DFT results

Q: What does r²SCAN give for Sr3Zn2Sn3 (space group Cmcm, No. 63)?
A: The interband part of Im ε(ω) at a photon energy of 3 eV is 16 and the interband part of Im ε(ω) at a photon energy of 5 eV is 5.0.

Q: What does r²SCAN give for CaSc(BO3)2 (space group R-3, No. 148)?
A: The interband part of Im ε(ω) at a photon energy of 3 eV is 0.00 and the interband part of Im ε(ω) at a photon energy of 5 eV is 0.34.

Task: estimate the r²SCAN result for BaPd5Ga2 (space group Immm, No. 71).
Answer: interband part of Im ε(ω) at a photon energy of 0.5 eV 35, interband part of Im ε(ω) at a photon energy of 0.75 eV 33, interband part of Im ε(ω) at a photon energy of 1 eV 25, interband part of Im ε(ω) at a photon energy of 1.25 eV 24, interband part of Im ε(ω) at a photon energy of 1.5 eV 22 and interband part of Im ε(ω) at a photon energy of 2 eV 22

Q: What does r²SCAN give for VMo8 (space group I4/mmm, No. 139)?
A: The interband part of Im ε(ω) at a photon energy of 3 eV is 24 and the interband part of Im ε(ω) at a photon energy of 5 eV is 18.

Q: What does r²SCAN give for Ca4Pd2N (space group I4/mmm, No. 139)?
A: The interband part of Im ε(ω) at a photon energy of 3 eV is 12 and the interband part of Im ε(ω) at a photon energy of 5 eV is 2.4.

Q: What does r²SCAN give for Ni3Pd3Ge2Si (space group P-62m, No. 189)?
A: The interband part of Im ε(ω) at a photon energy of 3 eV is 14 and the interband part of Im ε(ω) at a photon energy of 5 eV is 7.9.

Q: What does r2SCAN+rVV10 give for As8Te3 (space group R-3m, No. 166)?
A: The interband part of Im ε(ω) at a photon energy of 0.5 eV is 36, the interband part of Im ε(ω) at a photon energy of 0.75 eV is 45, the interband part of Im ε(ω) at a photon energy of 1 eV is 46, the interband part of Im ε(ω) at a photon energy of 1.25 eV is 54, the interband part of Im ε(ω) at a photon energy of 1.5 eV is 46 and the interband part of Im ε(ω) at a photon energy of 2 eV is 44.

Q: What does r²SCAN give for Ba2Cu4InGe3 (space group P-4m2, No. 115)?
A: The interband part of Im ε(ω) at a photon energy of 3 eV is 10 and the interband part of Im ε(ω) at a photon energy of 5 eV is 6.5.

Q: What does r²SCAN give for BaCa2Zn (space group P4/mmm, No. 123)?
A: The interband part of Im ε(ω) at a photon energy of 0.5 eV is 66, the interband part of Im ε(ω) at a photon energy of 0.75 eV is 35, the interband part of Im ε(ω) at a photon energy of 1 eV is 22, the interband part of Im ε(ω) at a photon energy of 1.25 eV is 16, the interband part of Im ε(ω) at a photon energy of 1.5 eV is 14 and the interband part of Im ε(ω) at a photon energy of 2 eV is 10.

Task: estimate the r²SCAN result for Sr2PdCu4Sb3 (space group P-4m2, No. 115).
Answer: interband part of Im ε(ω) at a photon energy of 0.5 eV 32, interband part of Im ε(ω) at a photon energy of 0.75 eV 13, interband part of Im ε(ω) at a photon energy of 1 eV 12, interband part of Im ε(ω) at a photon energy of 1.25 eV 15, interband part of Im ε(ω) at a photon energy of 1.5 eV 18 and interband part of Im ε(ω) at a photon energy of 2 eV 17

Task: estimate the r²SCAN result for Hf2RuSi2 (space group Immm, No. 71).
Answer: interband part of Im ε(ω) at a photon energy of 0.5 eV 46, interband part of Im ε(ω) at a photon energy of 0.75 eV 41, interband part of Im ε(ω) at a photon energy of 1 eV 36, interband part of Im ε(ω) at a photon energy of 1.25 eV 40, interband part of Im ε(ω) at a photon energy of 1.5 eV 29 and interband part of Im ε(ω) at a photon energy of 2 eV 18

Q: What does r²SCAN give for SrMg2Ir2 (space group I4/mmm, No. 139)?
A: The interband part of Im ε(ω) at a photon energy of 0.5 eV is 40, the interband part of Im ε(ω) at a photon energy of 0.75 eV is 38, the interband part of Im ε(ω) at a photon energy of 1 eV is 27, the interband part of Im ε(ω) at a photon energy of 1.25 eV is 20, the interband part of Im ε(ω) at a photon energy of 1.5 eV is 17 and the interband part of Im ε(ω) at a photon energy of 2 eV is 26.

Q: What does r²SCAN give for Fe3Al4 (space group I4/mmm, No. 139)?
A: The interband part of Im ε(ω) at a photon energy of 3 eV is 19 and the interband part of Im ε(ω) at a photon energy of 5 eV is 13.

Q: What does r²SCAN give for LaCu2Al4Si (space group Pmm2, No. 25)?
A: The interband part of Im ε(ω) at a photon energy of 3 eV is 21 and the interband part of Im ε(ω) at a photon energy of 5 eV is 7.0.

Task: estimate the r2SCAN+rVV10 result for HgGeSe (space group P21/m, No. 11).
Answer: interband part of Im ε(ω) at a photon energy of 3 eV 21 and interband part of Im ε(ω) at a photon energy of 5 eV 5.6

Q: What does r²SCAN give for Mg4In2Ga (space group Immm, No. 71)?
A: The interband part of Im ε(ω) at a photon energy of 0.5 eV is 61, the interband part of Im ε(ω) at a photon energy of 0.75 eV is 79, the interband part of Im ε(ω) at a photon energy of 1 eV is 76, the interband part of Im ε(ω) at a photon energy of 1.25 eV is 54, the interband part of Im ε(ω) at a photon energy of 1.5 eV is 60 and the interband part of Im ε(ω) at a photon energy of 2 eV is 33.

Q: What does r²SCAN give for Ni3Zn (space group Pm-3m, No. 221)?
A: The interband part of Im ε(ω) at a photon energy of 0.5 eV is 52, the interband part of Im ε(ω) at a photon energy of 0.75 eV is 67, the interband part of Im ε(ω) at a photon energy of 1 eV is 70, the interband part of Im ε(ω) at a photon energy of 1.25 eV is 36, the interband part of Im ε(ω) at a photon energy of 1.5 eV is 23 and the interband part of Im ε(ω) at a photon energy of 2 eV is 19.

Task: estimate the r²SCAN result for Y3Rh2PtIn3 (space group P-62m).
Answer: interband part of Im ε(ω) at a photon energy of 0.5 eV 61, interband part of Im ε(ω) at a photon energy of 0.75 eV 54, interband part of Im ε(ω) at a photon energy of 1 eV 35, interband part of Im ε(ω) at a photon energy of 1.25 eV 29, interband part of Im ε(ω) at a photon energy of 1.5 eV 20 and interband part of Im ε(ω) at a photon energy of 2 eV 12

Task: estimate the r²SCAN result for Ca4AlGe3 (space group Pmm2, No. 25).
Answer: interband part of Im ε(ω) at a photon energy of 3 eV 13 and interband part of Im ε(ω) at a photon energy of 5 eV 6.6

Task: estimate the r²SCAN result for Ta4Mo (space group I4/m, No. 87).
Answer: interband part of Im ε(ω) at a photon energy of 0.5 eV 93, interband part of Im ε(ω) at a photon energy of 0.75 eV 47, interband part of Im ε(ω) at a photon energy of 1 eV 38, interband part of Im ε(ω) at a photon energy of 1.25 eV 24, interband part of Im ε(ω) at a photon energy of 1.5 eV 17 and interband part of Im ε(ω) at a photon energy of 2 eV 17

Task: estimate the r²SCAN result for IrPd4Zn5 (space group P4/mmm).
Answer: interband part of Im ε(ω) at a photon energy of 0.5 eV 47, interband part of Im ε(ω) at a photon energy of 0.75 eV 28, interband part of Im ε(ω) at a photon energy of 1 eV 26, interband part of Im ε(ω) at a photon energy of 1.25 eV 22, interband part of Im ε(ω) at a photon energy of 1.5 eV 18 and interband part of Im ε(ω) at a photon energy of 2 eV 13

Q: What does r²SCAN give for Au6InGe2 (space group C2/m)?
A: The interband part of Im ε(ω) at a photon energy of 3 eV is 8.5 and the interband part of Im ε(ω) at a photon energy of 5 eV is 4.8.

Task: estimate the r²SCAN result for YNiCu11 (space group C2/m, No. 12).
Answer: interband part of Im ε(ω) at a photon energy of 0.5 eV 120, interband part of Im ε(ω) at a photon energy of 0.75 eV 80, interband part of Im ε(ω) at a photon energy of 1 eV 40, interband part of Im ε(ω) at a photon energy of 1.25 eV 26, interband part of Im ε(ω) at a photon energy of 1.5 eV 20 and interband part of Im ε(ω) at a photon energy of 2 eV 16

Q: What does r²SCAN give for Y2InAl (space group P4/mmm)?
A: The interband part of Im ε(ω) at a photon energy of 0.5 eV is 11, the interband part of Im ε(ω) at a photon energy of 0.75 eV is 14, the interband part of Im ε(ω) at a photon energy of 1 eV is 24, the interband part of Im ε(ω) at a photon energy of 1.25 eV is 41, the interband part of Im ε(ω) at a photon energy of 1.5 eV is 39 and the interband part of Im ε(ω) at a photon energy of 2 eV is 27.